First-principles data

crystal; space group; system; functional; remark; result
reaction Ir(CH2CHCHCH2)(Cp)* + H* → Ir(CH2CHCHCH2)* + CpH* on Ir(100); -; -; optB88-vdW//rev-vdW-DF2; "the same calculation in rev-vdW-DF2 missed its lab check; the path may rise further; only an estimate, as no saddle converged"; energy barrier measured from the isolated adsorbed reactants 0.71 eV
Rh(111) with 4.0 Br per nm² on its terrace; -; etch step *RhBr2 + *Br → RhBr3(g) (the Rh is an adatom, and takes Br from the terrace), 0.99 nm² cell; transition-state theory on r²SCAN+rVV10; "not checked against measurements; a higher saddle may lie on the way; r2SCAN+rVV10's magnetism here may be an artefact; the products lie above the transition state; the saddle may be that of another motion"; "log10[k(25 °C)/s⁻¹] for crossing the barrier 7.8; log10[k(250 °C)/s⁻¹] for crossing the barrier 9.6; log10[k(600 °C)/s⁻¹] for crossing the barrier 10.5"
zinc-blende ZnSe; -; vacancy–indium defect pair (V_Se–In_Zn), charge +1, atom: Zn with 3 Se at 2.38 to 2.39 Å, 2.8 Å from the defect; r²SCAN ΔSCF; such values missed their lab check, which had only other elements; "Zn 2p binding energy shift with respect to the pristine bulk 0.77 eV; initial-state contribution to the Zn 2p core-level shift relative to the perfect crystal 0.79 eV; final-state relaxation contribution to the Zn 2p BE shift from the perfect-lattice value -0.02 eV"
SiHF2-SiH3 + H2O2 + F⁻ in water, oxidation at the Si-Si bond (cluster model of silicon); -; nonconcerted oxidation, 3 additional explicit H₂O, 1 M preformed etchant complex; ωB97M-V/SMD//B3LYP-D4; this method missed its lab check; "G(reactant complex) − G(separated reactants) at 25 °C 14.2 kJ/mol; free energy of intermediate 1 (adduct) at 25 °C with respect to the separated reactants 7.1 kJ/mol; ΔG‡ of TS2 (3 H transfers) measured from the separated reactants at 25 °C 33.0 kJ/mol; Gibbs free energy change from the separated reactants to the second intermediate, an adduct, at 25 °C 3.7 kJ/mol; Gibbs energy of the third transition state relative to the separated reactants (Si-O forms, Si-Si breaks, O-O breaks and 3 H transfers, 25 °C) 40.7 kJ/mol; product-complex free energy at 25 °C, referenced to the free reactants -572.1 kJ/mol"
adsorbate-free Al(111); -; "C atom (in C4H10AlO; bonded to 3 H and Al) of the adsorbed product of the step AlMe2(OiPr) → AlMe(OiPr)* + Me*, adsorbate coverage of 0.91 per nm²"; r²SCAN on r²SCAN+rVV10 geometries; "the product may have lower forms; the hole is probably overscreened in this small cell"; "Bader charge on C in the core-hole state, including the charge of the hole -1.36 e; Bader electron gain ΔN of the adsorbate in response to core ionization (overestimates the transferred charge) 1.12"
alpha-quartz GeO2; -; platinum substitutional on germanium (Pt_Ge); r²SCAN; -; "Bader charge of the Pt atom in charge state +3 1.60 e; Bader charge of the Pt atom in charge state 0 1.48 e; Bader charge of the Pt atom in charge state -1 1.19 e; Bader charge of the Pt atom in charge state -2 0.89 e; Bader charge of the Pt atom in charge state -3 0.90 e"
a Si vacancy near the interface of Si2N2O on Si(001); -; 5.0 Å into the Si from interface 2, at a site bonded to 4 Si; HSE06; "one site in one model; its rebonding leaves an atom further out short of a bond"; "net magnetic moment (spin only) in charge state +1 1 Bohr magnetons; d_min(Si–Si) across the vacancy, q = +1 2.38 Å; Hirshfeld spin population of the most spin-polarized atom, Si, charge state +1 0.43 Bohr magnetons"
magnesium at the coincidence-lattice interface between Ru(0001) and the O-terminated (0001) face of α-quartz SiO2; -; one solute atom per 0.82 nm², with SiO2 strained -0.9% and -0.9% to fit a 13:4 surface-cell match at 13.9° rotation; r²SCAN; "not checked against measurements; an idealized interface, with no sites tried inside the SiO2; a lower, rearranged form isn't counted; the fracture surfaces are metastable; the bare oxygen-rich face may have a lower form"; surface segregation energy E_seg^surf relative to substitution in bulk Ru, solute on the Ru fracture surface (negative if bound) -1.69 eV
gaseous In(Me-amd); -; name: (N,N'-dimethylacetamidinato)indium; binary-encounter-Bethe (BEB) theory on G0W0 levels//ωB97X-D3(BJ); not checked against measurements; electron energy E_max at peak ionization cross section 73 eV
gaseous MgBr; -; name: magnesium monobromide; binary-encounter-Bethe (BEB) theory on G0W0 levels//ωB97X-D3(BJ); not checked against measurements; electron energy E_max at peak ionization cross section 48 eV
wurtzite GaN with Mg on 4.17% of the cation sites and Ge on 4.17% of the cation sites; -; stress-free, one quasi-random Ga44Mg2Ge2N48 cell; HSE06 on r²SCAN+rVV10 geometries; this method missed its lab check; calculated band gap (counting any defect levels) 3.18 eV
anosovite-type Ta3N5; -; selenium substitutional on nitrogen (Se_N), 8f Wyckoff site, 3 Ta neighbours, mean distance 2.01 Å; r²SCAN with HSE06 band edges; this method missed its lab check; "(+3/+1) transition level above the valence band 0.98 eV; (+3/+1) transition level below the conduction band 1.29 eV"
SiO2 on Si(001); -; "O atom (bonded to 2 Si at 1.60 to 1.66 Å with an angle of 136°; 3.4 Å from the defect's centre; 0.6 Å into the Si from the interface) at a Si dangling bond (backed by three Si, a model of the Pb1 centre) with As in place of the Si (charge 0; 0.5 Å into the Si from the interface) in a stack"; HSE06 ΔSCF; "atoms' shifts narrowly missed their lab check; one small model of the interface"; defect-induced shift in the O 1s binding energy of the same atom 0.06 eV
rearranged form of amorphous Al2O3 with F; -; one impact of a neutral 25 eV Ar atom, incident along the normal, aimed at a point 0.1 Å from the highest atom, which is F, on a line that passes 0.07 Å from F 1.3 Å above the top and 0.98 Å from Al at the top, slab at 0 K, depths below the host's highest atom, negative above it; r²SCAN molecular dynamics; "one trajectory, not a mean; a learned potential made the glass"; "E_k(slab) after 100.9 fs 8.82 eV; E_k(slab) after 142.9 fs 10.28 eV; E_k(slab) after 181.9 fs 9.98 eV; E_k(slab) after 237.7 fs 7.98 eV; E_k(slab) after 264.7 fs 7.22 eV; E_k(slab) after 306.7 fs 6.96 eV"
tetragonal SrTiO3; I4/mcm; Re on Ti's site, net spin 0 μB at charge +3 and 1 μB at charge +2; DD-r²SCAN; "depends on the cell's size; may include a distortion of the host itself; such values missed their lab check"; "E_rel (q = +3, from the q = +2 geometry) 0.96 eV; electron–phonon coupling strength (Huang–Rhys factor) in charge state +3, from the geometry of charge state +2 18; effective vibrational energy ħΩ of the charge +3 state along the +3/+2 configuration coordinate 45 meV; E_rel (q = +2, from the q = +3 geometry) 0.93 eV; electron–phonon coupling strength (Huang–Rhys factor) in charge state +2, from the geometry of charge state +3 17; effective vibrational energy ħΩ of the charge +2 state along the +3/+2 configuration coordinate 45 meV"
wurtzite GaN; P63mc; interstitial Rh, charge +2, spin 1/2, about Cs symmetry, nucleus: N with 4 Ga at 1.94 to 2.06 Å and 1 Rh at 2.28 Å, 2.28 Å from the atom with the most spin; HSE06; -; atomic p spin population ρ_p (PAW sphere) 0.068 electrons